First-principles data

monoclinic C3N2Zr5 [C2/m, monoclinic], Ti on the Zr site (site 3 of 3), 1 out of 15; r2SCAN+SOC; density of states within about 0.4 eV of the Fermi level 0.230 states/eV per atom
trigonal C5Si2Ta2Ti [P3m1, trigonal], B on the C site (next to 4 Si), 1 out of 15; TM; density of states within about 0.4 eV of the Fermi level 0.282 states/eV per atom
monoclinic zirconium titanium nickel silicide Zr2Ti5NiSi8 [Pm, monoclinic], neutral O interstitial defect, 32-atom supercell; HSE06 hybrid DFT; density of states within about 0.4 eV of the Fermi level 0.327 states/eV per atom
orthorhombic tungsten aluminum germanide W2AlGe3 [Amm2, orthorhombic]; r2SCAN meta-GGA; density of states within about 0.4 eV of the Fermi level 0.314 states/eV per atom; energy of mixing from WGe2 and WAl2 in the I4/mmm structure -74.10 meV/atom
monoclinic Pd-Zn compound Pd5Zn6 [C2/m, monoclinic]; HSEsol; density of states within about 0.4 eV of the Fermi level 0.238 states/eV per atom
trigonal hafnium tantalum carbide HfTa3C2 [P-3m1, trigonal], Na on the Hf site, 25% Na doping; DFT (PBEsol); density of states within about 0.4 eV of the Fermi level 0.552 states/eV per atom
monoclinic La4SbSe2Sn [P2/m, monoclinic]; r2SCAN meta-GGA (remark: doubtful); density of states within about 0.4 eV of the Fermi level 0.324 states/eV per atom
trigonal CNSn2Zr4 [P-3m1, trigonal]; r2SCAN meta-GGA; density of states within about 0.4 eV of the Fermi level 0.392 states/eV per atom
cubic niobium monoxide [Pm-3m, cubic], Si on the Nb site, 1 out of 12; HSE06 hybrid DFT; density of states within about 0.4 eV of the Fermi level 0.228 states/eV per atom
AgCuAu2Sn2 [C2/m], In substituting for Ag, 1 in 6; HSE06 hybrid DFT; density of states within about 0.4 eV of the Fermi level 0.279 states/eV per atom
α-diniobium carbide [Pnma, orthorhombic], W on the Nb site (site 2 of 2), 1 out of 16; r2SCAN+SOC; density of states within about 0.4 eV of the Fermi level 0.331 states/eV per atom
monoclinic Y-Zn compound Y3Zn11 [C2/m, monoclinic], neutral O interstitial defect, 28-atom supercell; r2SCAN meta-GGA; density of states within about 0.4 eV of the Fermi level 0.382 states/eV per atom
half-Heusler NiSbYb; DFT (PBEsol) (remark: doubtful); density of states within about 0.4 eV of the Fermi level 4.457 states/eV per atom
rhombohedral CuGeNi2O6 [R3, rhombohedral]; DFT (PBEsol) (remark: doubtful); density of states within about 0.4 eV of the Fermi level 0.496 states/eV per atom; spin polarisation near the Fermi level 38.68 %; largest spin moment on one atom 1.067 μB
Sc2IrCrO8 [Cmmm]; DFT-LDA; density of states within about 0.4 eV of the Fermi level 0.536 states/eV per atom; spin polarisation near the Fermi level 20.04 %; largest spin moment on one atom 1.341 μB
rhombohedral Ba-Mg-Pd-Zn compound BaMgPdZn [R3m, rhombohedral], neutral Pd self-interstitial, 32-atom supercell; r2SCAN meta-GGA; density of states within about 0.4 eV of the Fermi level 0.507 states/eV per atom
tetragonal ordered PtNi2Al2.5Ga0.5 [I4mm, tetragonal], small pair separation; r2SCAN meta-GGA; density of states within about 0.4 eV of the Fermi level 0.392 states/eV per atom; interaction energy of the pair (negative for attraction) 0.167 eV
tetragonal Ru-Rh-Pd compound RuRh6Pd [P4/mmm, tetragonal], neutral antisite Rh on the Pd sublattice, 32-atom supercell; LAK; density of states within about 0.4 eV of the Fermi level 1.207 states/eV per atom
V7Cr [I4/mmm]; HSE06 hybrid DFT; density of states within about 0.4 eV of the Fermi level 1.159 states/eV per atom
Ti4Zn [I4/mmm], Ta substituting for Ti (next to 12 Ti), 1 in 20; r2SCAN+rVV10+SOC; density of states within about 0.4 eV of the Fermi level 1.134 states/eV per atom
triclinic ordered Ga1.5Al0.5NSb [P1, triclinic], neutral vacant N site (site 2 of 4), 32-atom supercell; SCAN+rVV10; density of states within about 0.4 eV of the Fermi level 0.205 states/eV per atom
tetragonal ordered CdSe0.5Te0.5 [P4/nmm, tetragonal], Ga on the Cd site (next to 1 Se and 5 Te), 12.5% Ga doping; HSE06 hybrid DFT; density of states within about 0.4 eV of the Fermi level 0.104 states/eV per atom
triclinic Ti-Ni compound Ti13Ni2 [P-1, triclinic], Mo on the Ti site (next to 3 Ni and 11 Ti), 7.69% Mo doping; HSE06 hybrid DFT; density of states within about 0.4 eV of the Fermi level 0.686 states/eV per atom
tetragonal rhodium cobalt sulfide RhCo8S8 [I4/mmm, tetragonal], Zn on the Co site, 1 out of 16; DFT (PBEsol); density of states within about 0.4 eV of the Fermi level 0.450 states/eV per atom
tetragonal Ca-Ag-In compound CaAg5In [I-4m2, tetragonal], neutral vacant Ca site, 28-atom supercell; r2SCAN meta-GGA; density of states within about 0.4 eV of the Fermi level 0.332 states/eV per atom
La2Ni2GeSi [P4mm], Zn substituting for Si, 1 in 4; DFT-LDA; density of states within about 0.4 eV of the Fermi level 0.784 states/eV per atom
tetragonal ordered W0.75Mo0.25 [P4/mmm, tetragonal], neutral antisite W on the Mo sublattice, 32-atom supercell; DFT (PBEsol); density of states within about 0.4 eV of the Fermi level 0.511 states/eV per atom
monoclinic ordered Zr0.5Ti0.5Se2 [P2/m, monoclinic], Nb on the Zr site, 1 out of 4; vdW-DF2; density of states within about 0.4 eV of the Fermi level 0.525 states/eV per atom
trigonal scandium copper zinc silicide Sc3CuZn3Si2 [P31m, trigonal], Ga on the Si site, 1 out of 6; DFT (PBEsol); density of states within about 0.4 eV of the Fermi level 0.332 states/eV per atom
rhombohedral ordered Ga0.4Al0.6 [R-3m, rhombohedral], Pb on the Al site (next to 6 Al and 6 Ga), 1 out of 21; HSE06 hybrid DFT; density of states within about 0.4 eV of the Fermi level 0.332 states/eV per atom
monoclinic Pd-Rh-Pt-Ag compound PdRh4Pt3Ag4 [Cm, monoclinic]; BEEF-vdW; density of states within about 0.4 eV of the Fermi level 1.344 states/eV per atom; energy of mixing from RhPtAg and PdRhAg in the P2/m structure -2.359 meV/atom
MgLa2Pt3Sn4 [P-4m2], neutral Mg-on-Sn antisite (site 3 of 3), 30-atom cell; r2SCAN meta-GGA; density of states within about 0.4 eV of the Fermi level 0.427 states/eV per atom